First-principles data

Crystal, Space group, System, Method, Remark, Result
MgO(111) with a hydroxylated surface of 13.1 bridging OH/nm², -, "etch step *Mg + *OH + HCl(g) + H2O(g) → *Mg-Cl + H2O(g) + H2O(g) (HCl turning OH into H2O, with H2O as the proton's relay), 0.91 nm² cell", HSE06-D3(BJ)//r2SCAN+rVV10, not checked against measurements; a higher saddle may lie on the way; a lower path may exist; the saddle covers only a later part of the step; the saddle may be that of another motion, "activation barrier (from an intermediate) 0.87 eV; transition-state energy (relative to the separated reactants) -1.02 eV; overall barrier (largest rise from any state to a later one, desorption included) 1.34 eV"
"H2S-covered zinc-blende ZnS(110) (one molecule per topmost Zn, degree of dissociation into SH and H equal to 1/3)", -, "band of the symmetric Si-C stretch of CH3 bonded to Si (one mode per cell) at the reacting site after the step S-H* + SiMe3(NMe2) → S-SiMe3* + HNMe2, 1.2 nm² cell", r2SCAN+rVV10, the product may have lower forms, mean length of the stretching bonds 1.858 Å; Cartesian force constant between the bond's two atoms (along the bond) 15.2 eV/Å²
elemental rhodium, #225, "(111) cleavage through a layer of substitutional Bi on Rh sites, 4.0 Bi per nm² or 1 per 4 primitive cells of the plane, neutral cell, cut between atomic planes 2.19 Å apart", DFT-r2SCAN, -, rigid separation energy (at a rigid opening of 0.25 Å) 0.332 J/m²; rigid separation energy (at a rigid opening of 0.45 Å) 0.822 J/m²; rigid separation energy (at a rigid opening of 0.65 Å) 1.323 J/m²; rigid separation energy (at a rigid opening of 0.9 Å) 1.875 J/m²; rigid separation energy (at a rigid opening of 1.4 Å) 2.639 J/m²; rigid separation energy (at a rigid opening of 2.2 Å) 3.188 J/m²
dissociation Si3H8* → SiH3SiHSiH3* + H* on the mixed Ru/Si-terminated RuSi(110) surface (CsCl structure) precovered with 6.2 CO per nm², -, 0.97 nm² cell, r2SCAN+rVV10//rev-vdW-DF2, "the same calculation in rev-vdW-DF2 missed its lab check on clean surfaces' barriers; it may split as it lands; the barrier may be too high, as the path starts above the reactants' lowest state", activation barrier from the adsorbed reactant 0.88 eV
amorphous Ga-Zn oxide (Ga:Zn = 1:1), -, "Ga atom (bonded to 4 O; 3.46 Å from the defect) at an O vacancy (charge +2; the missing O was bonded to 2 Ga and 2 Zn; nearest metals Ga at 1.8 Å, Ga at 2.0 Å, Zn at 2.1 Å, Zn at 2.6 Å and Zn at 3.4 Å)", LAK on r2SCAN geometries, such values missed their lab check; a learned potential made the glass, quadrupole coupling C_Q of ⁷¹Ga 9.4 MHz
aluminium nitride, -, "boron dopant on an aluminum site, with the pure elements as reservoirs", DFT-HSE06, not checked against measurements, formation energy with Fermi level at valence band top (charge +1) 1.91 eV
"hydroxylated α-Al2O3(0001), with 15.3 bridging OH per nm²", -, "band of the antisymmetric deformation of SiH3 bonded to O (mixed with the O-Si stretch of SiH3 bonded to O; 2 modes per cell) at the reacting site after the step O-H* + SiH3(NSi2H6) → O-SiH3* + disilazane, 1.4 nm² cell", DFT-PBEsol, "not checked against measurements; the product may have lower forms; rough, from few k-points", "infrared intensity (per cell, summed over both in-plane directions) 150 km/mol"
non-crystalline In-Zn oxide of metal composition In:Zn = 2:1, -, "In atom (bonded to 5 O; 3.33 Å from the defect) at an O vacancy (charge +2; the missing O was bonded to 3 In; nearest metals In at 2.0 Å, In at 2.3 Å, Zn at 3.3 Å, In at 3.3 Å and In at 3.6 Å)", DFT-r2SCAN, "such values missed their lab check, which had only other elements; a learned potential made the glass; the structure isn't a minimum in HSE06; includes a lasting rearrangement of the glass", quadrupole coupling C_Q of ¹¹⁵In -204 MHz; field-gradient asymmetry η 0.17